Within RPBE ΔSCF on r2SCAN+rVV10 geometries, a surface Ta atom (bonded to H and 10 Ta; level with the adsorbate-free surface's top heavy atom; one of 2 alike) beside the adsorbed product of the step N2H4 → NHNH2* + H* (N2H4 dissociates at a bond to H) on pristine tantalum (110) substrate (coverage 0.81 per nm²) (remark: the product may have lower forms) is found to have a Ta 4f7/2 BE (vs. EF, one-point calibration to experiment) of 21.98 eV and a Ta 4f7/2 BE shift from the substrate signal of 0.42 eV.